First-principles data

HgMgBaP2 (P3m1, trigonal) was studied in r²SCAN+rVV10, where its crystal density equals 5.65 g/cm3 and its atomization energy per atom equals 3.21 eV/atom. Within DFT-HSE06, BaLu2ThO6 (Pmn21) is found to have a cell volume per atom of 15.1 Å³ per atom. Mn2ReCrH2 (C2/m, monoclinic) was studied in DFT-PBE, where its largest atomic magnetic moment equals 0.49 μ_B, its magnetisation μ_0M equals 0.00 T, its absolute spin polarisation at the Fermi level equals 0.0 % and its energy change from FM to the most stable non-FM ordering equals -2 meV per magnetic atom. Cu2MgO4 (R-3m) was studied in DFT-r2SCAN, where its crystal density equals 5.18 g/cm3 and its atomization energy per atom equals 4.10 eV/atom.